First-principles data

| compound | symmetry | method | volume-normalized absorption cross section of a small nanosphere in water (400–700 nm) [μm²/μm³] | volume-normalized absorption cross section of a small nanosphere in water (700–1350 nm) [μm²/μm³] |
|---|---|---|---|---|
| Ca2NbIr3 | P63/mmc, no. 194 | r2SCAN meta-GGA | 13 | 4.9 |
| Rh2Pd | P-3m1, no. 164 | r2SCAN meta-GGA | 7.7 | 1.5 |
| Y3Te4 | I4/mmm, no. 139 | r²SCAN+rVV10 | 8.8 | 9.8 |
| PrRhSi2 | Cmcm | r2SCAN meta-GGA | 18 | 8.1 |
| PdInSb | F-43m | r2SCAN meta-GGA | 12 | 7.2 |
| Mg2RhAu | P4/mmm, no. 123 | r2SCAN meta-GGA | 21 | 3.5 |
| Sc2Zr3Rh2 | C2/m, no. 12 | r2SCAN meta-GGA | 16 | 4.8 |
| Zr3AsP2 | P63/mmc, no. 194 | r2SCAN meta-GGA | 21 | 5.4 |